Calculated properties

| Formula | Space group | Theory | Remark | Result |
|---|---|---|---|---|
| InSb2S4Cl | C2/m | r2SCAN+SOC | - | relaxation-time-normalized electrical conductivity of the undoped crystal along its most conductive axis at 900 K 0.00056 ×10¹⁸ per Ω m s; second-largest principal value of intrinsic σ/τ at 900 K 0.00012 ×10¹⁸ per Ω m s; lowest principal conductivity over scattering time at 900 K without doping 4.2e-05 ×10¹⁸ per Ω m s |
| Ag₂HgSnTe₂S₂ | Fmm2 | r2SCAN+SOC | The undoped crystal's own electrons and holes change the coefficient by 10 μV/K or more up to 10¹⁹ per cm³ at 300 K, up to 10²⁰ at 600 K and up to 10²⁰ at 900 K, and the second set's often at heavier doping and lower temperature too. Those values, of which some even have their sign reversed, hang on the overlap, and on giving electrons and holes the same relaxation time. r2SCAN can close a real gap. HSE06 gives these bands a gap of 0.29 eV | undoped electrical conductivity over relaxation time along the c axis at 300 K 0.70 ×10¹⁸ per Ω m s; undoped electrical conductivity over relaxation time along the c axis at 600 K 2.1 ×10¹⁸ per Ω m s; undoped electrical conductivity over relaxation time along the c axis at 900 K 4.1 ×10¹⁸ per Ω m s |
| Ag₃NbSe₂S₂ | Cmm2 | r2SCAN+SOC | - | undoped electrical conductivity over relaxation time at 900 K 0.00041 ×10¹⁸ per Ω m s |
| Pt3Bi2Se2 | I213 | HSE06+SOC | - | undoped electrical conductivity over relaxation time at 300 K 160 ×10¹⁸ per Ω m s; undoped electrical conductivity over relaxation time at 600 K 160 ×10¹⁸ per Ω m s; undoped electrical conductivity over relaxation time at 900 K 160 ×10¹⁸ per Ω m s |
| SrCuSeF | P4/nmm | r2SCAN+SOC | - | σa/τ (undoped, 900 K) 0.00021 ×10¹⁸ per Ω m s; undoped electrical conductivity over relaxation time along the c axis at 900 K 0.00011 ×10¹⁸ per Ω m s |
| monoclinic copper germanium sulphide | - | r2SCAN+SOC | The undoped crystal's own electrons and holes change the coefficient by 10 μV/K or more up to 10¹⁹ per cm³ at 600 K and up to 10¹⁹ at 900 K, and the second set's often at heavier doping and lower temperature too. Those values, of which some even have their sign reversed, hang on the gap, and on giving electrons and holes the same relaxation time. r2SCAN usually makes a gap too narrow. HSE06 gives these bands a gap of 1.20 eV | relaxation-time-normalized electrical conductivity of the undoped crystal along its most conductive axis at 300 K 0.00068 ×10¹⁸ per Ω m s; relaxation-time-normalized electrical conductivity of the undoped crystal along its most conductive axis at 600 K 0.11 ×10¹⁸ per Ω m s; relaxation-time-normalized electrical conductivity of the undoped crystal along its most conductive axis at 900 K 0.81 ×10¹⁸ per Ω m s; second-largest principal value of intrinsic σ/τ at 300 K 0.00037 ×10¹⁸ per Ω m s; second-largest principal value of intrinsic σ/τ at 600 K 0.064 ×10¹⁸ per Ω m s; second-largest principal value of intrinsic σ/τ at 900 K 0.44 ×10¹⁸ per Ω m s |
| marcasite-type osmium ditelluride | - | HSE06+SOC | - | σa/τ (undoped, 600 K) 0.00020 ×10¹⁸ per Ω m s; σa/τ (undoped, 900 K) 0.012 ×10¹⁸ per Ω m s; conductivity-to-relaxation-time ratio (undoped, b direction, 600 K) 0.00012 ×10¹⁸ per Ω m s; conductivity-to-relaxation-time ratio (undoped, b direction, 900 K) 0.0071 ×10¹⁸ per Ω m s; undoped electrical conductivity over relaxation time along the c axis at 600 K 0.00018 ×10¹⁸ per Ω m s; undoped electrical conductivity over relaxation time along the c axis at 900 K 0.011 ×10¹⁸ per Ω m s |
| In₄SeS₃ | Pmn2₁ | HSE06+SOC | - | undoped electrical conductivity over relaxation time at 900 K 0.0010 ×10¹⁸ per Ω m s |